| formula | space group | case | theory | remark | result | lab value |
|---|---|---|---|---|---|---|
| Ba2F3Hf2P3 | P-6m2 | - | PBEsol | - | E_f -1.93 eV atom⁻¹ | - |
| hafnium tungsten molybdenum nitride HfWMo2N4 | P3m1 | external pressure of 2.5 GPa | r²SCAN | - | lattice parameter a 2.885 angstrom; lattice parameter c 11.50 angstrom; density 12.23 g/cm^3; ⟨d_NN⟩ 2.186 angstrom; minimum first-shell coordination distance d_min of W 2.178 angstrom; longest W–neighbour distance in the first coordination sphere 2.188 angstrom | - |
| La2PN | P4/mmm | - | MACE-MPA-0 (machine-learned potential) | - | C44 40.50 GPa; Poisson's ratio (Voigt–Reuss–Hill average) 0.247; longitudinal acoustic velocity (polycrystalline average) 5.183 km/s; transverse sound velocity v_t of the polycrystalline aggregate 3.006 km/s; Debye temperature Θ_D from the average sound velocity 348.1 K | - |
| YScNi2Ga10 intermetallic | Pmmm | - | PBEsol | - | electronic density of states near the Fermi level (within about 0.4 eV) 0.359 states/eV per atom | - |
| barium strontium tantalum oxide BaSrTa2O6 | Amm2 | - | MACE-MPA-0 (machine-learned potential) | - | modulus of rigidity (Hill average) 53.62 GPa; Young's modulus E in the Hill approximation 140.1 GPa; Poisson's ratio (Voigt–Reuss–Hill average) 0.307; longitudinal acoustic velocity (polycrystalline average) 4.850 km/s; transverse sound velocity v_t of the polycrystalline aggregate 2.561 km/s; Debye temperature Θ_D from the average sound velocity 354.8 K | - |
| lead mercury sulfide PbHgS2 | R-3m | cell parameters taken from CdHgS2 | PBE | - | electronic density of states near the Fermi level (within about 0.2 eV) 0.168 states/eV per atom; average electron speed at the Fermi level 5.298 10⁵ m/s | - |
| Pt2CuAl intermetallic | P4/mmm | uniaxial strain ∥ [110]: +3% | PBEsol | - | electronic density of states near the Fermi level (within about 0.2 eV) 0.170 states/eV per atom; average electron speed at the Fermi level 6.494 10⁵ m/s | - |
| lithium copper gallium arsenide Li2CuGaAs2 | R3m | external pressure of 10 GPa | PBEsol | doubtful | lattice parameter c 19.43 angstrom | - |
| ZrCoBi intermetallic | F-43m | - | PET-OMat-S (machine-learned potential) | - | lowest optical phonon frequency at Γ (imaginary shown as negative) 169.9 cm^-1 | - |
| GeSe | F-43m | - | SCAN | doubtful: it includes the strain energy of another functional's geometry | E_f 0.11 eV atom⁻¹ | GeSe (Pnma): formation enthalpy -50.3 kJ/mol (298.15 K, fluorine combustion calorimetry) |
| hafnium nickel germanide HfNiGe | P4/nmm | cell parameters taken from PdNiGe | PBE | - | ⟨d_NN⟩ 2.464 angstrom; mean bond length between the Hf site and its 13 nearest neighbours 2.893 angstrom | - |
| 2H-GeSi | - | uniaxial strain ∥ [1-100]: -2% | PET-MAD-S 1.6 (machine-learned potential) | - | E(ε) − E(0) 3.693 meV per atom; uniaxial normal stress (compression negative) -2.724 GPa | - |